## GeSi2N4 (Pm), under biaxial strain of -3.6% in the (100) plane, other dimensions fixed
HSE06@PBE results
calculated band gap: 5.96 eV

## Sn5S2SeTe2 (I4mm), at 1.5 GPa
PET-OMat-S (machine-learned potential) results
volume: 28.4 Å³/atom

## ordered WS0.75Se1.25 (P3m1), (0001) in-plane biaxial strain of +2%
PET-MAD-S 1.6+D3(BJ) (machine-learned potential) results
energy relative to the unstrained cell: 12.38 meV/atom
mean in-plane stress, positive in tension: 4.934 GPa

## Mg4ZrSnO8 (P2/m)
MACE-MPA-0+D3(BJ) (machine-learned potential) results
lowest optical phonon at the zone centre (negative if imaginary): 98.68 cm⁻¹

## Cd3SSeTe (P3m1)
MACE-MPA-0 (machine-learned potential) results
formation energy: -0.56 eV/atom

## GaS, 2D sheet
HSE06@PBE results
calculated smallest direct gap: 3.572 eV

## Fe6Zn2BN (P4/mmm)
HSE06 hybrid DFT results
calculated band gap: 0.00 eV

## MgFe2B2 (I4/mmm)
DFT (PBE) results
remark: not the ground state
density of states within about 0.2 eV of the Fermi level: 0.437 states/eV per atom
spin polarisation near the Fermi level: -40.98 %
largest spin moment on one atom: 1.314 μB